Ta2NbWB4 (space group Amm2) was studied in r2SCAN, where its resistivity times mean free path along worst axis equals 15.0 ×10⁻¹⁶ Ω m².
Within r2SCAN, Ga<sub>3</sub>Zn<sub>4</sub>PdBa<sub>2</sub> (space group P-4m2) is found to have a resistivity times mean free path along worst axis of 33.6 ×10⁻¹⁶ Ω m².
Within r2SCAN, FeNbGe (space group Pnma) is found to have a resistivity times mean free path along worst axis of 28.0 ×10⁻¹⁶ Ω m².
Within r2SCAN, Al<sub>3</sub>Ni<sub>5</sub> (space group Pbam) is found to have a resistivity times mean free path along worst axis of 17.9 ×10⁻¹⁶ Ω m².
PtAsTe<sub>4</sub> (space group C2/m) was studied in r2SCAN+rVV10, where its resistivity times mean free path along worst axis equals 20.7 ×10⁻¹⁶ Ω m².
Within r2SCAN, CaCu2Sn2 (space group C2/m) is found to have a resistivity times mean free path along worst axis of 20.7 ×10⁻¹⁶ Ω m².
Within r2SCAN, Sc<sub>2</sub>Y<sub>3</sub>S<sub>7</sub> (space group Cm) is found to have a resistivity times mean free path along worst axis of 382 ×10⁻¹⁶ Ω m².
Pt<sub>2</sub>Sc<sub>3</sub>Y<sub>2</sub> (space group C2/m) was studied in r2SCAN, where its resistivity times mean free path along worst axis equals 41.9 ×10⁻¹⁶ Ω m² and its spin polarisation of current equals 14 %.
Ga<sub>2</sub>Sr<sub>3</sub> (space group I4/mmm) was studied in r2SCAN+rVV10, where its resistivity times mean free path along worst axis equals 65.1 ×10⁻¹⁶ Ω m².
InNi<sub>6</sub>Ti (space group P-6m2) was studied in r2SCAN, where its resistivity times mean free path along worst axis equals 29.8 ×10⁻¹⁶ Ω m².
Within r2SCAN+rVV10, La<sub>6</sub>P<sub>5</sub>Se (space group C2/m) is found to have a resistivity times mean free path along worst axis of 42.1 ×10⁻¹⁶ Ω m².
Within r2SCAN, Zr3Cu5Al6 (space group Pmmn) is found to have a resistivity times mean free path along worst axis of 32.0 ×10⁻¹⁶ Ω m² and a spin polarisation of current of 2 %.
GaTi<sub>3</sub>C (space group Cmcm) was studied in r2SCAN, where its resistivity times mean free path along worst axis equals 28.9 ×10⁻¹⁶ Ω m².
HfAgBa<sub>2</sub>S<sub>5</sub> (space group Cmc2<sub>1</sub>) was studied in r2SCAN+rVV10, where its resistivity times mean free path along worst axis equals 697 ×10⁻¹⁶ Ω m².
MgNbNi6 (space group P4/mmm) was studied in r2SCAN, where its resistivity times mean free path along worst axis equals 37.6 ×10⁻¹⁶ Ω m² and its spin polarisation of current equals -8 %.
Within r2SCAN, Ga<sub>2</sub>Au<sub>2</sub>Mg<sub>2</sub>Y (space group R-3m) is found to have a resistivity times mean free path along worst axis of 12.4 ×10⁻¹⁶ Ω m².
Mg8PtAg2 (space group C2/m) was studied in r2SCAN, where its resistivity times mean free path along worst axis equals 16.1 ×10⁻¹⁶ Ω m².
La<sub>6</sub>SiP<sub>2</sub>Te<sub>3</sub> (space group C2/m) was studied in r2SCAN+rVV10, where its resistivity times mean free path along worst axis equals 36.5 ×10⁻¹⁶ Ω m².
Within r2SCAN+rVV10, AlCrTe4 (space group P2/m) is found to have a resistivity times mean free path along worst axis of 33.6 ×10⁻¹⁶ Ω m².
SrPd2Al2 (space group I4/mmm) was studied in r2SCAN, where its resistivity times mean free path along worst axis equals 28.7 ×10⁻¹⁶ Ω m².
SnZn<sub>3</sub>Rh<sub>4</sub> (space group P4/mmm) was studied in r2SCAN, where its resistivity times mean free path along worst axis equals 13.8 ×10⁻¹⁶ Ω m².
Within r2SCAN, PtRhTa<sub>2</sub> (space group I4/mmm) is found to have a resistivity times mean free path along worst axis of 7.41 ×10⁻¹⁶ Ω m².
Sn<sub>3</sub>Nb<sub>2</sub>Sc<sub>4</sub>N<sub>3</sub> (space group C2/c) was studied in r2SCAN, where its resistivity times mean free path along worst axis equals 55.7 ×10⁻¹⁶ Ω m².
Within r2SCAN, Al<sub>3</sub>RuLa<sub>2</sub> (space group P6<sub>3</sub>/mmc) is found to have a resistivity times mean free path along worst axis of 40.4 ×10⁻¹⁶ Ω m².